{"compound": "V5Si6As4", "space_group": "Cmm2", "method": "r²SCAN", "net moment [μB per atom]": 0.0}
{"compound": "orthorhombic MgSi4As18", "space_group": "Pbam", "method": "r2SCAN+rVV10", "net moment [μB per atom]": 0.0}
{"compound": "trigonal Ti6C5Sb", "space_group": "P-3m1", "method": "r²SCAN", "remark": "the magnetic order is undecided", "net moment [μB per atom]": 0.0}
{"compound": "InAl2As3", "space_group": "Pmn21", "method": "r2SCAN+rVV10", "net moment [μB per atom]": 0.0}